crystal & symmetry & case & experiment & functional & result \\
\hline
monoclinic Pa2 S6 V1 & #12 & - & - & r²SCAN+rVV10 & energy of formation -1.70 eV per atom \\
chalcopyrite copper aluminum diselenide & - & - & band gap = 2.7 eV & HSE06 & calculated least direct gap 2.33 eV \\
rhombohedral Ba3 O9 Y4 (01-12) surface & #155 & - & - & r²SCAN+rVV10 & surface energy 1.07 J/m² \\
cubic Au1 Ga1 Mg2 & #225 & - & - & r2SCAN & bulk modulus 72 GPa \\
HfPdAu2 & Pmmn & (021) surface & - & r2SCAN & work function 4.60 eV \\
monoclinic Ag2 S3 Te1 & #9 & start: HSE06 & - & GW (G₀W₀@HSE06) & calculated band gap 2.15 eV \\
orthorhombic Y3Ge5 & - & - & - & r²SCAN, Reuss's bound at 300 K & Reuss bulk modulus at 300 K by r2SCAN 74.3 GPa \\
orthorhombic Cu2 Ge1 S1 Te2 & #44 & - & - & HSE06 & volume 24.0 Å³ per atom \\